First-principles data

[transition-state theory on ωB97M-V//r2SCAN+rVV10] non-crystalline SiO₂ with 4.1 surface OH groups per square nanometer, reaction O-H* + Ru(tmm)(CO)3 → O-Ru(CO)3(tmm·H)* (Ru(tmm)(CO)3 = tricarbonyl(trimethylenemethane)ruthenium) at a full inhibitor layer of benzotriazole (bound by benzotriazole + OH* → C6H4N3* + H2O; 2.1 per nm²), less one molecule per cell,, 1.45 nm² cell, gas at 10 Pa (remark: not checked against measurements; a lower path may exist; one patch of a glass that a learned potential made; the reference layer relaxed to a lower form; the slab has a lower form; with estimated vibrations): Arrhenius activation energy of the reaction from the adsorbed state at 250 °C = 1.69 eV, base-10 logarithm of the unimolecular rate constant from the adsorbed state in s⁻¹ at 250 °C = -3.3, log10 of the reverse rate constant in s⁻¹ at 250 °C = -3.7, log10 of the forward turnover frequency in s⁻¹ at 250 °C, neglecting the reverse reaction = -10.1
[r2SCAN+rVV10] initially bare amorphous Al₂O₃ slab with 0.9 O/nm² removed and 2 Cl added in place of each, 1.11 nm² cell (remark: a rebuilt layer, which a real surface needn't reach; from a provisional projection; one patch of a glass that a learned potential made): average Cl–Al ICOHP of added Cl bonded to 2 Al = -4.79 eV, average covalent bond order ICOBI between Cl and Al for newly added Cl bonded to 2 Al = 0.54
[HSE06 ΔSCF on r2SCAN geometries] β-Ga2O3 (space group C2/m), F on O's site next to S on O's site, charge +1, on the O site with 3 Ga at 1.84 to 1.94 Å, atom: Ga with 3 O at 1.81 to 1.83 Å and 1 F at 1.95 Å, 1.9 Å from the defect (remark: such values missed their lab check, which had only other elements): Ga 2p core-level shift relative to the same site in the perfect crystal = 0.97 eV, Ga 2p core-level shift with respect to the site-averaged pristine bulk value = 1.01 eV
[LDA + Landauer transport] Mn solute at the Cu Σ5(210)[001] STGB (fcc), substituting for Cu, 3.5 solute atoms per nm² (remark: the same calculation in r2SCAN missed its lab check on pure metals' clean boundaries; what a magnetic solute adds depends strongly on the functional; may not be converged): increase in resistance-area product over the clean boundary = 0.151 fΩ m², specific resistance (resistance × area) = 0.288 fΩ m², R̄ = 25.0 %, ballistic Landauer conductance per unit area = 0.8696 ×10¹⁵ S/m²
[PBE0-D3(BJ)] gaseous TiMe(OMe)3: coordination bond length Ti-C, central atom to ligand = 2.080 Å, coordination bond length Ti-O, central atom to ligand = 1.779 Å, IAO atomic charge at the Ti center = 1.45 e, QTAIM charge on the central Ti = 2.21 e
[transition-state theory on r2SCAN+rVV10] amorphous SiOCN with 11% H (modelled as Si40O40N18C10H14), reaction Si-N + NH3 → Si-NH2 + H-N of one molecule with one Si-N bond, at one 1.73 Å bond picked as typical, with the attacked Si bonded to 2 O, 1 N and 1 C, and the leaving N to 3 Si at angles of 116° and 118° to the bond (remark: not checked against measurements; the glass is a bond-switching model; the attacked bond doesn't fully break; a higher saddle may lie on the way; no tunnelling or back reaction): log10 of the pre-exponential factor in s⁻¹ at 900 °C, including the zero-point contribution = 10.6
[r2SCAN+rVV10] wurtzite AlN co-doped with B (4.17% of cation sites) and Gd (4.17% of cation sites), stress-free, one quasi-random Al44B2Gd2N48 cell: density = 3.635 g cm⁻³, effective polar phonon frequency perpendicular to c = 640 cm-1, effective frequency of polar phonons polarized along c = 600 cm-1
[RPBE ΔSCF on r2SCAN+rVV10 geometries] clean NiAl(110), surface Ni atom (bonded to 6 Al and 3 Ni, and to S of the adsorbate; 0.2 Å below the adsorbate-free surface's top heavy atom) beside reacted SOCl2 (split into OS (on Al and Ni) and 2 × Cl (on Al and Ni)), coverage 1.08 per nm² (remark: its lab check passed, but had no case like this; other products may be lower): Fermi-referenced Ni 2p3/2 XPS binding energy calibrated to a single measured peak = 852.93 eV, Ni 2p3/2 CLS relative to the substrate component = 0.06 eV
[r²SCAN] Mo₃Al₈ (space group C2/m, No. 12), molybdenum antisite on the aluminum site, the 4i Al site whose nearest neighbor is Al at 2.65 Å, cell with β = 101°: defect relaxation volume (220-site supercell) = 3.9 Å3, distance from the point-defect atom to the closest molybdenum atom = 2.59 Å, off-center displacement of the Mo defect atom = 0.12 Å
[PBEsol + dilute-defect thermodynamics] Al₃Ni₅ (space group Cmmm, No. 65), 0.2 at.% excess Al, with the a axis shorter than b (remark: the same calculation in r2SCAN missed its lab check on diffusion in compounds; a lower path may exist): Q_eff for c-axis diffusion via divacancies at 300 °C, E_f + Em = 3.77 eV, Ea,eff for Al_i-mediated diffusion along [001] at 300 °C (formation + migration) = 5.19 eV
[r2SCAN-D4/SMD//B3LYP-D4 with no outer waters] conversion of [Fe(H₂O)₆]²⁺ to dissolved [Fe(C₄H₄O₆)(H₂O)₃] in water with uptake of one C₄H₄O₆²⁻ and loss of 3 H₂O, ligand, in any protonation state: L-tartrate (remark: the same calculation in ωB97M-V/SMD missed its lab check; the method's mean absolute error on like measurements is 8.8 log units): log10 of the complex formation constant at 25 °C = 10.2
[r2SCAN+rVV10] unsupported 8-cation-layer (111) slab cleaved from ferroelectric o-Hf₀.₅Zr₀.₅O₂ (Pca21), polar axis c, Hf and Zr in alternate planes, in-plane lattice relaxed, with areas as cut, bare (remark: this method missed its lab check): relative change in interlayer spacing from the bulk value for cation layers 7 and 8 (layer 1 at the positive face of the polarisation) = 0.7 %
[r²SCAN] wurtzite AlN co-doped with Li (2.08% of cation sites) and Si (4.17% of cation sites), stress-free, one quasi-random Al45Si2LiN48 cell (remark: the same calculation in r2SCAN+rVV10 missed its lab check): electronic dielectric constant in the basal plane = 4.19, out-of-plane optical dielectric constant (parallel to c) = 4.38
[ωB97M-V//PBE0-D3(BJ)] gas-phase reaction Ga(iBu)3 → Ga(iBu)2 + iBu (remark: not checked against measurements): DH_298 (bond dissociation enthalpy) = 306.9 kJ/mol, reaction Gibbs free energy at 298 K and 1 bar = 241 kJ/mol, reaction Gibbs free energy at 500 K and 1 bar = 193 kJ/mol, reaction Gibbs free energy at 700 K and 1 bar = 146 kJ/mol
[rev-vdW-DF2] SiH₄(ads) on Si-precovered Rh(111) with an Si areal density of 9.9 × 10^14 cm⁻², 1.01 nm² cell (remark: this method missed its lab check on clean surfaces): energy of adsorption (negative = exothermic) = -0.23 eV
[scalar-relativistic r2SCAN] Xe–Ba pair (neutral atoms, isolated), lowest electronic state found, relative to the separate atoms (remark: not checked against measurements): interaction energy at a separation of 2.4 Å = 4.317 eV, interaction energy at a separation of 2.6 Å = 2.293 eV, interaction energy at a separation of 2.8 Å = 1.223 eV, interaction energy at a separation of 3 Å = 0.670 eV, interaction energy at a separation of 3.25 Å = 0.343 eV, interaction energy at a separation of 3.5 Å = 0.201 eV